1. CoSnCl5F (P1, No. 1): GGA-PBEsol bulk elastic modulus 32 GPa
2. TiPtSi (P6_3mc, No. 186): GGA-PBEsol bulk elastic modulus 177 GPa
3. Sr3PBr3 (Pm-3m, No. 221): PBEsol+D3(BJ)-ATM bulk elastic modulus 38 GPa
4. Mg2WPt3 (P4/mmm): MACE-MPA-0 (machine-learned potential) bulk elastic modulus 167 GPa
5. SrCu3Zn2 (P6/mmm, No. 191): GGA-PBEsol bulk elastic modulus 85 GPa
6. Al2TaC3 (P-3m1, No. 164): HSE bulk elastic modulus 236 GPa
7. LaFeCo2 (R-3m, No. 166): GGA-PBEsol bulk elastic modulus 105 GPa
8. Ca2BN2Cl (R-3m): GGA-PBEsol bulk elastic modulus 60 GPa
9. TiW2MoS2Se6 (Pmm2, No. 25): rVV10 bulk elastic modulus 50 GPa
10. Ga2SeTeS (Cc): PET-OMat-S (machine-learned potential) bulk elastic modulus 25 GPa
11. TiPtCuIn (F-43m, No. 216): PET-OMat-S (machine-learned potential) bulk elastic modulus 143 GPa
12. Sc2GaZr3N6 (C2/m, No. 12): GGA-PBEsol bulk elastic modulus 233 GPa